Computed values

t-HfO2:Ca (P42/nmc) with 6.25% Ca on the cation sublattice and 3.12% charge-compensating V_O on the O sublattice, Hf30Ca2O62 SQS supercell, one configuration, matched to the polar phase's (001) plane at -2% biaxial strain, own lowest-energy orientation; DFT-PBEsol (remark: not checked against measurements; the tetragonal cell is distorted, and is tetragonal only on average); longest pseudocubic lattice parameter 5.141 angstrom